First-principles data

We ran DFT-PBEsol on ordered Sr0.5Ca0.5 (P4/mmm) and found that its longitudinal wave velocity of the polycrystalline aggregate is 3.219 km/s, its S-wave velocity of the polycrystalline material is 1.725 km/s and its Debye temperature (elastic) is 160.1 K.
When SrPbMo2O8 (I-4) is calculated with DFT-PBEsol, the longitudinal wave velocity of the polycrystalline aggregate is 4.400 km/s, the S-wave velocity of the polycrystalline material is 2.259 km/s and the Debye temperature (elastic) is 308.5 K.
We ran PET-OMAD-S (machine-learned potential) on zinc-blende CdS (F-43m) and found that its longitudinal wave velocity of the polycrystalline aggregate is 4.114 km/s, its S-wave velocity of the polycrystalline material is 1.845 km/s and its Debye temperature (elastic) is 212.7 K. In the lab, CdS (P63mc) shows a longitudinal speed of sound of 4.5 km/s (single crystal, 300 K, piezoelectrically active mode). In the lab, CdS (wurtzite, P63mc) shows a transverse speed of sound of 1.84 km/s and a Debye temperature of 219 K (0 K).
When BeO (beryllium oxide) (P4_2/mnm) (+2.25% shear strain between [100] and [001]) is calculated with DFT-PBEsol, the longitudinal wave velocity of the polycrystalline aggregate is 11.39 km/s, the S-wave velocity of the polycrystalline material is 6.635 km/s and the Debye temperature (elastic) is 1138 K. In the lab, unstrained BeO (P63mc) shows a transverse speed of sound of 7059 m/s (ceramic, 99.5% pure, density 2.86 g/cm3, goniometric acoustic velocity). In the lab, unstrained BeO (bromellite, P63mc) shows a longitudinal speed of sound of 12.05 km/s (polycrystal, 298 K, ultrasonic interferometry). In the lab, unstrained BeO (hexagonal, P63mc) shows a Debye temperature of 1260 K.
When Zr3Al (Pm-3m) is calculated with DFT-PBEsol, the longitudinal wave velocity of the polycrystalline aggregate is 5.458 km/s, the S-wave velocity of the polycrystalline material is 3.065 km/s and the Debye temperature (elastic) is 372.2 K.
We ran PET-OMAD-S (machine-learned potential) on rock-salt lead selenide (Fm-3m) (at 8 GPa) and found that its longitudinal wave velocity of the polycrystalline aggregate is 3.549 km/s, its S-wave velocity of the polycrystalline material is 1.655 km/s and its Debye temperature (elastic) is 189.4 K. In the lab, PbSe (Fm-3m) at ambient pressure shows a Debye temperature of 156 K (0 K). In the lab, PbSe (NaCl type, Fm-3m) at ambient pressure shows a longitudinal speed of sound of 3220 m/s and a transverse speed of sound of 1760 m/s, or 1.76 km/s.
When IrRh3 (Pm-3m) is calculated with DFT-PBEsol, the longitudinal wave velocity of the polycrystalline aggregate is 6.155 km/s, the S-wave velocity of the polycrystalline material is 3.550 km/s and the Debye temperature (elastic) is 491.4 K.
We ran DFT-PBEsol on B1 strontium oxide and found that its longitudinal wave velocity of the polycrystalline aggregate is 5.827 km/s, its S-wave velocity of the polycrystalline material is 3.415 km/s and its Debye temperature (elastic) is 440.1 K. Experimentally, it has a longitudinal speed of sound of 5.674 km/s (rock salt, single crystal, 300 K, Hill average from single-crystal constants, ultrasonic pulse), a transverse speed of sound of 3.43 km/s (rock salt, polycrystal) and a Debye temperature of 438.5 K (rock salt, 296 K, from elastic constants, Hill average of single-crystal elastic constants, ultrasonic pulse).
We ran DFT-PBEsol on B20 cobalt monosilicide (at 3 GPa) and found that its longitudinal wave velocity of the polycrystalline aggregate is 7.913 km/s, its S-wave velocity of the polycrystalline material is 4.389 km/s and its Debye temperature (elastic) is 666.3 K. When CoSi (B20, P213) at ambient pressure is measured, the Debye temperature is 625 K (from elastic constants).
When Al3As4B (P-43m) is calculated with PET-OMAD-S (machine-learned potential), the longitudinal wave velocity of the polycrystalline aggregate is 5.801 km/s, the S-wave velocity of the polycrystalline material is 3.263 km/s and the Debye temperature (elastic) is 395.6 K.
When Co2IrMo (P4/mmm) is calculated with DFT-PBEsol, the longitudinal wave velocity of the polycrystalline aggregate is 6.239 km/s, the S-wave velocity of the polycrystalline material is 3.499 km/s and the Debye temperature (elastic) is 502.7 K.
We ran DFT-PBEsol on cubic boron phosphide (-1% uniaxial strain along [111]) and found that its longitudinal wave velocity of the polycrystalline aggregate is 11.41 km/s, its S-wave velocity of the polycrystalline material is 7.383 km/s and its Debye temperature (elastic) is 1070 K. As measured, unstrained BP (F-43m) has a Debye temperature of 985 K.